First-principles data

Compound, Space group, Theory, Result
Sn(SO4)2·2H2O, "P2_1/c, #14", r2SCAN+rVV10, EFG V_zz (Sn) 3.58 ×10²¹ V/m²; quadrupole asymmetry parameter for tin 0.87; EFG V_zz (S) -4.49 ×10²¹ V/m²; quadrupole asymmetry parameter for sulfur 0.64; S quadrupolar coupling constant C_Q (absolute value) 7.53 MHz; highest nuclear quadrupole resonance frequency of sulfur 4.01 MHz
YBiTe, "P4/nmm, #129", r2SCAN+rVV10, EFG V_zz (Y) -0.94 ×10²¹ V/m²; quadrupole asymmetry parameter for yttrium 0.00; EFG V_zz (Bi) -88.2 ×10²¹ V/m²; quadrupole asymmetry parameter for bismuth 0.00; Bi quadrupolar coupling constant C_Q (absolute value) 900 MHz; highest nuclear quadrupole resonance frequency of bismuth 150 MHz
Sc3RhPd2Sn3, "P-62m, #189", DFT (r2SCAN), EFG V_zz (Pd) 11.4 ×10²¹ V/m²; quadrupole asymmetry parameter for palladium 0.00; Pd quadrupolar coupling constant C_Q (absolute value) 181 MHz; highest nuclear quadrupole resonance frequency of palladium 54.4 MHz; EFG V_zz (Sn) 8.83 ×10²¹ V/m²; quadrupole asymmetry parameter for tin 0.36
DyPtAs, P63/mmc, DFT (r2SCAN), EFG V_zz (As) -9.70 ×10²¹ V/m²; quadrupole asymmetry parameter for arsenic 0.00; As quadrupolar coupling constant C_Q (absolute value) 72.9 MHz; highest nuclear quadrupole resonance frequency of arsenic 36.5 MHz
KLiBaZnF6, "F-43m, #216", DFT (r2SCAN), EFG V_zz (K) 0.00 ×10²¹ V/m²; EFG V_zz (Li) 0.00 ×10²¹ V/m²; EFG V_zz (Ba) 0.00 ×10²¹ V/m²; EFG V_zz (Zn) 0.00 ×10²¹ V/m²; EFG V_zz (F) 4.47 ×10²¹ V/m²; quadrupole asymmetry parameter for fluorine 0.56
Ba3FeTa2O9, "C2/m, #12", r2SCAN+U, EFG V_zz (Fe) 18.9 ×10²¹ V/m²; quadrupole asymmetry parameter for iron 0.11; EFG V_zz (Ta) 3.29 ×10²¹ V/m²; quadrupole asymmetry parameter for tantalum 0.01; Ta quadrupolar coupling constant C_Q (absolute value) 252 MHz; highest nuclear quadrupole resonance frequency of tantalum 54.0 MHz
CoPd6Cu, Fm-3m, DFT (r2SCAN), EFG V_zz (Co) 0.00 ×10²¹ V/m²; EFG V_zz (Pd) -1.09 ×10²¹ V/m²; quadrupole asymmetry parameter for palladium 0.73; Pd quadrupolar coupling constant C_Q (absolute value) 17.3 MHz; highest nuclear quadrupole resonance frequency of palladium 4.79 MHz; EFG V_zz (Cu) 0.00 ×10²¹ V/m²
Rb2MgPa2Te6, "C2/m, #12", r2SCAN+rVV10, EFG V_zz (Rb) -3.31 ×10²¹ V/m²; quadrupole asymmetry parameter for rubidium 0.06; Rb quadrupolar coupling constant C_Q (absolute value) 10.7 MHz; highest nuclear quadrupole resonance frequency of rubidium 5.35 MHz; EFG V_zz (Mg) -0.102 ×10²¹ V/m²; quadrupole asymmetry parameter for magnesium 0.56
Hg3ZrS2F6, P-3m1, DFT (r2SCAN), EFG V_zz (Zr) 1.69 ×10²¹ V/m²; quadrupole asymmetry parameter for zirconium 0.00; Zr quadrupolar coupling constant C_Q (absolute value) 7.20 MHz; highest nuclear quadrupole resonance frequency of zirconium 2.16 MHz; EFG V_zz (S) -5.67 ×10²¹ V/m²; quadrupole asymmetry parameter for sulfur 0.00
Ba2ZnSn3, "Pmm2, #25", DFT (r2SCAN), EFG V_zz (Zn) 4.37 ×10²¹ V/m²; quadrupole asymmetry parameter for zinc 0.67; Zn quadrupolar coupling constant C_Q (absolute value) 12.9 MHz; highest nuclear quadrupole resonance frequency of zinc 3.60 MHz
CsCuHgSe2, "Cmme, #67", r2SCAN+rVV10, EFG V_zz (Cs) 2.71 ×10²¹ V/m²; quadrupole asymmetry parameter for cesium 0.26; Cs quadrupolar coupling constant C_Q (absolute value) 0.224 MHz; highest nuclear quadrupole resonance frequency of cesium 0.048 MHz; EFG V_zz (Cu) -9.78 ×10²¹ V/m²; quadrupole asymmetry parameter for copper 0.29
GdOsRhSi2, I-4m2, DFT (r2SCAN), EFG V_zz (Gd) -13.6 ×10²¹ V/m²; quadrupole asymmetry parameter for gadolinium 0.00; Gd quadrupolar coupling constant C_Q (absolute value) 418 MHz; highest nuclear quadrupole resonance frequency of gadolinium 209 MHz; EFG V_zz (Rh) 3.47 ×10²¹ V/m²; quadrupole asymmetry parameter for rhodium 0.00